First-principles data

An In atom (bonded to 6 O; 2.60 Å from the defect) at interstitial H (charge +1; as a hydroxyl; nearest metals In at 2.6 Å, In at 2.6 Å, Zn at 2.7 Å, Zn at 2.8 Å and Zn at 3.0 Å) in amorphous indium zinc oxide with an atomic In:Zn ratio of 2:1 was studied in r²SCAN (remark: such values missed their lab check, which had only other elements; a learned potential made the glass; includes a lasting rearrangement of the glass), where its quadrupole coupling C_Q of ¹¹⁵In equals 235 MHz and its field-gradient asymmetry η equals 0.24.